formula & symmetry & system & functional & remark & result \\
\hline
Mg3Sn5O8 & #6 & point defect Vac_{Sn}[0] (site 5 of 5), 32-atom cell & r2SCAN+D3(BJ) & - & theoretical widest gap near the Fermi level 0.572 eV; theoretical gap between filled and empty levels 0.345 eV \\
LaY4 & #166 & - & DFT-PBEsol & - & bulk modulus 39 GPa \\
W4C3Si & #194 & point defect In_{Si}, 16.7% In & DFT-PBEsol & - & density of states within about 0.4 eV of the Fermi level 0.532 states/eV per atom \\
(100) CaPd2GeSi surface & #107 & 4.2 Å film & DFT-PBEsol & doubtful & density of states within about 0.2 eV of the Fermi level 0.637 states/eV per atom \\
CaCu12 & C2/m & neutral Cu vacancy (site 1 of 3), 26-atom cell, Ca-rich & DFT-PBEsol & - & formation energy 1.14 eV \\
Ta2PtAl3 & #194 & - & BLYP & - & density of states within about 0.4 eV of the Fermi level 0.412 states/eV per atom \\
MgCd4S3Se2 & #1 & point defect Vac_{Se}[0] (site 2 of 2), 30-atom cell & DFT-PBEsol & - & theoretical widest gap near the Fermi level 1.022 eV; theoretical gap between filled and empty levels 1.022 eV \\
YMnC2 & #194 & point defect Vac_{C}[0], 32-atom cell & HISS & doubtful & net spin moment of the cell 26.86 μB \\
YTeBr & #59 & 2D slab, 2 layers & r2SCAN+D3(BJ) & - & ionization energy 5.76 eV \\
NdH2O2Cl & #11 & - & DFT-HSE06 & - & largest spin moment on one atom 2.825 μB \\
MgAg2Cu & #139 & - & EAM (force field) & - & bulk modulus 99 GPa \\
Y6Al2C & Fm-3m & (111) surface, 5.5 Å film & HISS & doubtful: it includes the strain energy of another functional's geometry & surface energy 1.09 J/m2 \\